Calculated properties

Crystal	Space group	System	measured	Functional	Result
CaO3	No. 25	-	-	PBE+D3(BJ)	volume 11.0 Å³ per atom
YNbPdZn	No. 6	-	-	DFT-PBE	formation energy -0.19 eV per atom
BaCaHfTiO6	I-4	-1.5% biaxial strain in the (001) plane	-	MACE-MPA-0 (machine-learned potential)	energy relative to the unstrained cell 5.365 meV/atom; mean in-plane stress, positive in tension -4.377 GPa
VC	P-6m2	+2% biaxial strain in the (0001) plane	unstrained VC (NaCl type, Fm-3m): band gap = 0 eV (a metal, no gap)	DFT-PBEsol	calculated band gap 0.00 eV
ordered ZnIn0.5Ga1.5O4	No. 166	constrained to the Zn2InAl3O8 lattice	-	DFT (r2SCAN)	electron effective mass 0.27 electron masses
TiHf2VO8	No. 47	-	-	PET-OMat-S (machine-learned potential)	volume 11.6 Å³ per atom
ordered Hf1.5Zr0.5N	No. 38	biaxially strained by -1% in the (001) plane	-	DFT-PBE	density of states within about 0.2 eV of the Fermi level 0.437 states/eV per atom; energy relative to the unstrained cell 4.375 meV/atom; mean in-plane stress, positive in tension -4.282 GPa
GaSbAs2	No. 115	constrained to the GaAlAs2 lattice	-	RPBE	density of states within about 0.2 eV of the Fermi level 0.527 states/eV per atom; mean Fermi velocity 6.191 10⁵ m/s
SnPt2Te6	No. 164	-2.4% strain along [0001], no Poisson relaxation	-	PBE+D3(BJ)	mean distance to the nearest neighbour 2.794 Å; shortest distance from Te to its first shell of neighbours 2.698 Å; longest distance from Te to its first shell of neighbours 3.284 Å
MnCoPt6	No. 123	-	-	PET-OMat-S (machine-learned potential)	formation energy -0.21 eV per atom
Nb	No. 229	-	-	DFT-PBEsol	density of states at the Fermi level 1.488 states/eV per atom; mean Fermi velocity 5.959 10⁵ m/s
PbZrO3	No. 38	-	-	DFT-PBE	electron effective mass 0.36 electron masses